At the r2SCAN level, ScCo3 intermetallic in P6_3/mmc, No. 194 shows a Sc 3d orbital occupancy per atom of 2.0, a DOS-weighted average of E − E_F over occupied Sc 3d states of -2.33 eV, a Co 3d orbital occupancy per atom of 7.8 and a DOS-weighted average of E − E_F over occupied Co 3d states of -2.79 eV.
According to r2SCAN, NiPdPt2 intermetallic in R-3m, No. 166 has a perceptual lightness L* of 86, an a* (CIELAB colour) of 0.00, a color parameter b* of 3 and a C* (CIELAB color) of 3.